First-principles data

Formula & Symmetry & System & Theory & Remark & Theoretical band gap [eV] \\
\hline
CuMgP & P6$_{3}$mc, No. 186 & (11$\bar{2}$0) surface, 11.8-Å-thick slab & r²SCAN & doubtful: the cells may differ in a second way, such as a distortion that only some of them made, so their differences needn't come from the stated change & 1.01 \\
Y$_{4}$BS$_{3}$ & Cmmm, No. 65 & - & WC & - & 0.00 \\